Experimentally, AlP (F-43m) has a zone-centre TO phonon of 54.6 meV (300 K).
Q: What does PBEsol give for zincblende aluminum monophosphide (space group F$\bar{4}$3m) (remark: without LO-TO splitting)?
A: The highest phonon wavenumber at q = 0 (without LO–TO splitting) is 435 1/cm.